{"formula": "Ta3MoSe8", "sg": "Imm2, orthorhombic", "case": "-0.5% uniaxial strain along [100]", "xc": "r²SCAN+D3(BJ)", "calculated band gap [eV]": 0.00}
{"formula": "Zr2GePTe2", "sg": "P-4m2", "case": "on the lattice of Zr2GeAsTe2", "xc": "HSE06+D3(BJ)", "density of states within about 0.2 eV of the Fermi level [states/eV per atom]": 0.254}